Cs₂MgBr₄ (space group I4/mmm, #139) by DFT-r2SCAN => elastic constant C33 32.98 GPa, elastic constant C44 3.56 GPa, Poisson's ratio (Hill average) 0.314, longitudinal speed of sound in a polycrystal 2.637 km/s, transverse speed of sound in a polycrystal 1.373 km/s, elastic Debye temperature 137.2 K
BaOsFeO₆ (space group P312, #149) by DFT-PBEsol (remark: doubtful) => elastic constant C33 110.9 GPa, elastic constant C44 35.07 GPa, Poisson's ratio (Hill average) 0.332, longitudinal speed of sound in a polycrystal 4.953 km/s, transverse speed of sound in a polycrystal 2.482 km/s, elastic Debye temperature 344.6 K
In₆GaAs₇ (space group R3m, #160) by DFT-PBEsol => elastic constant C33 106.6 GPa, elastic constant C44 24.28 GPa, Poisson's ratio (Hill average) 0.293, Vickers hardness (empirical estimate) 4.110 GPa
Cd2Hg2SeTe3 (space group P-4m2) by DFT-PBEsol => elastic constant C33 53.48 GPa, elastic constant C44 20.19 GPa, Poisson's ratio (Hill average) 0.356
CaLaSe₂ (space group I4₁/amd, #141) by DFT-PBEsol => elastic constant C33 156.8 GPa, elastic constant C44 21.88 GPa, Poisson's ratio (Hill average) 0.266, longitudinal speed of sound in a polycrystal 4.607 km/s, transverse speed of sound in a polycrystal 2.602 km/s, elastic Debye temperature 289.8 K
NaAlSe₂ (space group I-42d, #122) by DFT-r2SCAN => elastic constant C33 28.08 GPa, elastic constant C44 20.32 GPa, highest zone-centre vibration of the computed cell 381.1 cm⁻¹, Poisson's ratio (Hill average) 0.350, longitudinal speed of sound in a polycrystal 3.773 km/s, transverse speed of sound in a polycrystal 1.814 km/s
LiAgSc₂Se₄ (space group I-4, #82) by DFT-PBEsol => elastic constant C33 50.30 GPa, elastic constant C44 10.01 GPa, highest zone-centre vibration of the computed cell 313.7 cm⁻¹, Poisson's ratio (Hill average) 0.415, longitudinal speed of sound in a polycrystal 3.511 km/s, transverse speed of sound in a polycrystal 1.339 km/s
CaYCu2Ge2 (space group P-3m1) by DFT-PBEsol => elastic constant C33 65.31 GPa, elastic constant C44 48.36 GPa, Poisson's ratio (Hill average) 0.262, longitudinal speed of sound in a polycrystal 4.674 km/s, transverse speed of sound in a polycrystal 2.654 km/s, elastic Debye temperature 329.1 K
ZrCoBC (space group P4/nmm, #129) by DFT-PBEsol => elastic constant C33 442.0 GPa, elastic constant C44 114.0 GPa, Poisson's ratio (Hill average) 0.270, longitudinal speed of sound in a polycrystal 7.842 km/s, transverse speed of sound in a polycrystal 4.402 km/s, elastic Debye temperature 669.3 K
RbLuO₂ (space group P6₃/mmc, #194) by DFT-PBEsol => elastic constant C33 172.7 GPa, elastic constant C44 33.92 GPa, Poisson's ratio (Hill average) 0.255, longitudinal speed of sound in a polycrystal 4.642 km/s, transverse speed of sound in a polycrystal 2.664 km/s, elastic Debye temperature 350.3 K
Zr₄MoGa₃ (space group I4/mcm, #140) by DFT-PBEsol => elastic constant C33 219.5 GPa, elastic constant C44 33.33 GPa, highest zone-centre vibration of the computed cell 243.8 cm⁻¹, Poisson's ratio (Hill average) 0.328, longitudinal speed of sound in a polycrystal 5.195 km/s, transverse speed of sound in a polycrystal 2.628 km/s
TiCu₃ (space group P6₃/mmc, #194) by DFT-PBEsol => elastic constant C33 287.0 GPa, elastic constant C44 57.79 GPa, Poisson's ratio (Hill average) 0.381, longitudinal speed of sound in a polycrystal 5.174 km/s, transverse speed of sound in a polycrystal 2.267 km/s, elastic Debye temperature 327.6 K
dihafnium silicide (Hf₂Si) (space group P-62m, #189) by DFT-r2SCAN => elastic constant C33 208.5 GPa, elastic constant C44 106.7 GPa, Poisson's ratio (Hill average) 0.240, longitudinal speed of sound in a polycrystal 4.862 km/s, transverse speed of sound in a polycrystal 2.843 km/s, elastic Debye temperature 352.6 K
Sc₄Ag₂ZnGa (space group R-3m, #166) by DFT-PBEsol => elastic constant C33 165.4 GPa, elastic constant C44 30.34 GPa, Poisson's ratio (Hill average) 0.328, longitudinal speed of sound in a polycrystal 4.814 km/s, transverse speed of sound in a polycrystal 2.435 km/s, elastic Debye temperature 305.4 K
TiNb₃CN₃ (space group R3m, #160) by DFT-PBEsol => elastic constant C33 492.9 GPa, elastic constant C44 208.6 GPa, Poisson's ratio (Hill average) 0.263, longitudinal speed of sound in a polycrystal 8.408 km/s, transverse speed of sound in a polycrystal 4.768 km/s, elastic Debye temperature 723.8 K
Ta₂CoAl₃ (space group P6₃/mmc, #194) by DFT-r2SCAN => elastic constant C33 356.6 GPa, elastic constant C44 134.4 GPa, Poisson's ratio (Hill average) 0.223, longitudinal speed of sound in a polycrystal 6.097 km/s, transverse speed of sound in a polycrystal 3.639 km/s, elastic Debye temperature 491.7 K
Mg₅AgIn₄ (space group P4/mmm, #123) by DFT-PBEsol => elastic constant C33 55.74 GPa, elastic constant C44 15.89 GPa, Poisson's ratio (Hill average) 0.393, longitudinal speed of sound in a polycrystal 3.439 km/s, transverse speed of sound in a polycrystal 1.446 km/s, elastic Debye temperature 174.9 K
Bi2PoSe2 (space group R3m) by vdW-DF-C09 => elastic constant C33 61.27 GPa, elastic constant C44 34.86 GPa, Poisson's ratio (Hill average) 0.272
TaAu₅ (space group P-62m, #189) by DFT-PBEsol => elastic constant C33 290.2 GPa, elastic constant C44 35.32 GPa, Poisson's ratio (Hill average) 0.377, longitudinal speed of sound in a polycrystal 3.741 km/s, transverse speed of sound in a polycrystal 1.663 km/s, elastic Debye temperature 217.6 K
Zr₄PtAg (space group P4/mmm, #123) by DFT-PBEsol => elastic constant C33 152.0 GPa, elastic constant C44 74.51 GPa, Poisson's ratio (Hill average) 0.322, longitudinal speed of sound in a polycrystal 4.660 km/s, transverse speed of sound in a polycrystal 2.388 km/s, elastic Debye temperature 293.1 K
Cd₄ZnSSe₄ (space group R3m, #160) by DFT-PBEsol => elastic constant C33 93.43 GPa, elastic constant C44 14.96 GPa, Poisson's ratio (Hill average) 0.358, longitudinal speed of sound in a polycrystal 3.795 km/s, transverse speed of sound in a polycrystal 1.785 km/s, elastic Debye temperature 201.3 K
Y₈As₃Te₄S (space group R-3m, #166) by DFT-HSE06 => elastic constant C33 118.7 GPa, elastic constant C44 60.29 GPa, Poisson's ratio (Hill average) 0.238
Ti₃SnC (space group P4/mbm, #127) by DFT-PBEsol => elastic constant C33 220.9 GPa, elastic constant C44 38.82 GPa, Poisson's ratio (Hill average) 0.353, longitudinal speed of sound in a polycrystal 6.148 km/s, transverse speed of sound in a polycrystal 2.932 km/s, elastic Debye temperature 400.1 K
LiBaInCl₆ (space group P312, #149) by DFT-PBEsol => elastic constant C33 33.90 GPa, elastic constant C44 14.74 GPa, Poisson's ratio (Hill average) 0.335, longitudinal speed of sound in a polycrystal 3.527 km/s, transverse speed of sound in a polycrystal 1.756 km/s, elastic Debye temperature 194.8 K
MoRh₅Ga₄ (space group P4/mmm, #123) by DFT-PBEsol => elastic constant C33 258.3 GPa, elastic constant C44 112.1 GPa, Poisson's ratio (Hill average) 0.344, longitudinal speed of sound in a polycrystal 5.560 km/s, transverse speed of sound in a polycrystal 2.710 km/s, elastic Debye temperature 379.9 K
Ti5Fe4Ga (space group P4/mmm) by DFT-PBEsol => elastic constant C33 230.9 GPa, elastic constant C44 81.30 GPa, Poisson's ratio (Hill average) 0.308, longitudinal speed of sound in a polycrystal 6.548 km/s, transverse speed of sound in a polycrystal 3.447 km/s, elastic Debye temperature 488.3 K
HfTiSnS₆ (space group R3, #146) by rVV10 => elastic constant C33 37.94 GPa, elastic constant C44 8.88 GPa, Poisson's ratio (Hill average) 0.271